crystal, case, theory, remark, result
"ZnO(0001) (wurtzite, hydroxylated, 5.6 bridging OH/nm²)", surface O atom (bonded to H and 3 Zn; level with the surface's top heavy atom; one of 6 alike), HSE06 ΔSCF on r²SCAN+rVV10 geometries, the slab has an unscreened polarization field, O 1s core-electron binding energy (CEBE) relative to vacuum after calibration to a single measured line 534.59 eV
(101)-oriented α-cristobalite SiO2 with a single-silanol surface concentration of 4.9 × 10¹⁴ cm⁻², "surface O atom (bonded to 2 Si, and to La of the adsorbate; 1.7 Å below the adsorbate-free surface's top heavy atom) beside the adsorbed product of the step La-O-H* + Hf(NMe2)4 → La-O-Hf(NMe2)3* + HNMe2 (earlier: LaCp3 binds at O-H and loses Cp as CpH, then H2O replaces the grafted group's Cp with OH, releasing CpH (twice)), coverage = 0.61/nm2", HSE06 ΔSCF on r²SCAN+rVV10 geometries, "its lab check passed, but had no case like this; the product may have lower forms", "O 1s binding energy (referenced to the vacuum level of the adsorbate-free surface, calibrated to one measured line) 538.15 eV; O 1s core-level shift with respect to the substrate line 0.19 eV"
clean (110) surface of tungsten, "O atom (in C8H10O2Ru; bonded to C, and to W of the surface) of reacted tricarbonyl(2,3-dimethylbutadiene)ruthenium (split into C8H10O2Ru (on W) and CO (on W)), coverage = 0.88/nm2", PBEsol ΔSCF on r²SCAN+rVV10 geometries, "its lab check passed, but had no case like this; other products may be lower", Fermi-referenced O 1s XPS binding energy calibrated to a single measured peak 530.99 eV
clean m-HfO2(001), surface O atom (bonded to 4 Hf; 2.0 Å below the surface's top heavy atom; one of 4 alike), r²SCAN ΔSCF on r²SCAN+rVV10 geometries, "its lab check passed, but had no case like this; the surface is metastable, as it has a lower form", "O 1s core-electron binding energy (CEBE) relative to vacuum after calibration to a single measured line 536.36 eV; O 1s core-level shift with respect to the substrate line 0.31 eV; O 1s XPS shift due to initial-state effects, measured from the substrate's own peak 0.24 eV; screening component of the substrate-referenced oxygen 1s binding-energy shift 0.07 eV"
non-crystalline Al2O3 carrying 7.2 OH per nm² of surface, "surface O atom (bonded to H and 2 Al; donating an H bond to O; 2.5 Å below the adsorbate-free surface's top heavy atom) beside intact adsorbed TiI4, coverage = 0.90/nm2", PBEsol ΔSCF on r²SCAN+rVV10 geometries, "its lab check passed, but had no case like this; one small patch, and a learned potential made the glass; the surface is metastable, as it has a lower form; partly dissociated, with a bond stretched by over 18%; a bond of the surface opens", "O 1s binding energy (referenced to the vacuum level of the adsorbate-free surface, calibrated to one measured line) 537.70 eV; O 1s core-level shift with respect to the substrate line 1.66 eV"
clean (111) surface of platinum, "O atom (bonded to 3 Pt of the surface) of the adsorbed product of the step MoO2Cl2 → MoOCl2* + O*, coverage = 0.94/nm2", RPBE ΔSCF on r²SCAN+rVV10 geometries, "its lab check passed, but had no case like this; the program warned about the relaxation's electronic state; the product may have lower forms", Fermi-referenced O 1s XPS binding energy calibrated to a single measured peak 530.04 eV
Ru(0001) slab with an ordered (2×2) overlayer of O adatoms in threefold hcp positions (¼ monolayer), "O atom (bonded to 3 Ru of the surface) of reacted N2O (split into N2 (on Ru) and O (on Ru)), coverage = 0.99/nm2", RPBE ΔSCF on r²SCAN+rVV10 geometries, other products may be lower, Fermi-referenced O 1s XPS binding energy calibrated to a single measured peak 530.07 eV
gaseous acetic acid (AcOH), "O atom (bonded to C), isolated molecule", r²SCAN ΔSCF on r²SCAN+rVV10 geometries, -, O 1s core-electron binding energy (CEBE) relative to vacuum after calibration to a single measured line 538.19 eV; O 1s core-level shift with respect to O bound to 2 H atoms in gaseous H2O -1.71 eV; initial-state O 1s chemical shift referenced to O bonded to 2 H atoms in the free H2O molecule -0.32 eV; final-state component ΔE_final of the O 1s shift from O bonded to 2 H in H2O gas -1.39 eV